First-principles data

| Compound | Space group | System | Theory | Result |
|---|---|---|---|---|
| HfRuNiAl | F-43m | - | LDA | DOS near E$_F$ (about ±0.2 eV) 0.642 states/eV per atom; Fermi-surface average of v$_F$ 4.107 10⁵ m/s |
| V$_3$HfN$_4$ | No. 25 | fixed HfNb$_3$N$_4$ cell | LDA | DOS near E$_F$ (about ±0.2 eV) 0.643 states/eV per atom; highest spin magnetic moment among all atomic sites 0.000 μ_B |